formula & symmetry & method & result \\
\hline
K2CoS3 & C2/m & r²SCAN & net magnetization 0.0 μB per atom \\
InCuBr4 & I-4 & PBE & theoretical direct band gap 1.16 eV \\
VRbCl3 & P6_3/mmc & r²SCAN & theoretical direct band gap 2.65 eV \\
AlScSi & Cmcm & PBE & shear modulus 66 GPa; elastic modulus 161 GPa \\
PtPdCo6 & P6_3/mmc & r²SCAN & maximum magnetic moment on an individual atom 2.08 μB; saturation magnetic polarisation Js 1.47 T; magnitude of the spin polarization at the Fermi level 56 %; energy gain of the FM state over the most stable alternative spin configuration 154 meV per magnetic atom \\
Sn3Pt5Sr4 & Amm2 & r²SCAN & E_f -0.8 eV/atom \\
CaGeSi & P3m1 & r²SCAN & calculated density 3.51 g/cm3; ΔE vs. competing phases 45 meV atom⁻¹; crystal binding energy relative to isolated atoms 4.00 eV/atom; D(EF) 0.12 per eV per atom \\
SnRe2W2Ta5 & R-3m & r²SCAN & incompressibility 250 GPa \\